Simulation summary

crystal, space group, functional, volume [Å³/atom]
Hf3S4Se6Ti2, "Cm, No. 8", r²SCAN+D3(BJ), 22.8
Cu2PtRuZn, "C2, No. 5", HSE06, 13.3
Li2MgSe4Si, "I-42m, No. 121", PET-OMat-S (machine-learned potential), 23.9
BiSiTe3, "R-3, No. 148", r²SCAN+D3(BJ), 33.6
Co3Cu2NiPt2Ru8, "I4mm, No. 107", SevenNet-l3i5 (machine-learned potential), 13.2
AlGa3NP3, "Cm, No. 8", PET-OMAD-S (machine-learned potential), 17.9
Ta8Co, I4/mmm, PET-OMat-S (machine-learned potential), 17.4
Ti3Pt2NiGe3, Imm2, PBEsol, 16.4